* (11-20) AlN surface, film thickness 7.8 Å: DFT (LDA) (remark: doubtful: it includes the strain energy of another functional's geometry) surface formation energy 2.5 J m-2
* (0001) ilmenite-type MgSnO3 surface, film thickness 4.7 Å: DFT-PBE (remark: doubtful: it includes the strain energy of another functional's geometry) surface formation energy 0.8 J m-2